Computed values

Compound & Symmetry & Case & Functional & Remark & Result \\
\hline
ordered InSe$_{0.5}$S$_{0.5}$ & C2/m & - & rev-vdW-DF2 & - & energy relative to the Pm order 2.370 meV/atom \\
NbMoCo4 & F-43m & - & PBEsol & - & lattice constant a 6.581 Å; density 9.894 g/cm³; mean distance to the nearest neighbour 2.458 Å; shortest distance from Nb to its first shell of neighbours 2.729 Å; longest distance from Nb to its first shell of neighbours 2.850 Å \\
Fe2MnNi & P2/m & - & r2SCAN & not the ground state & net magnetic moment 2.35 μB/atom \\
Mg$_{2}$Cd$_{4}$S$_{3}$Se$_{3}$ & P3m1 & at 8 GPa & WC & - & mean electron effective mass 0.14 m_e \\
gamma-Nb$_{4}$N$_{3}$ & I4/mmm & - & PW91 & - & density of states within about 0.2 eV of the Fermi level 0.401 states/eV per atom \\
silica (SiO$_{2}$) & Fd$\bar{3}$m & under uniaxial strain of +1.2% in the [001] direction & PBE+D3(BJ) & - & energy relative to the unstrained cell 0.602 meV/atom; uniaxial stress, positive in tension 1.017 GPa \\
Sr$_{2}$ZrSnO$_{6}$ & I4/m & - & r2SCAN & - & volume 13.6 Å³/atom \\
ZrPt$_{3}$Se$_{5}$Te$_{3}$ & P3m1 & ε$_{biax}$ = +1% in the (0001) plane & PBE+D3(BJ) & - & strain normal to the (0001) plane -1.104 % \\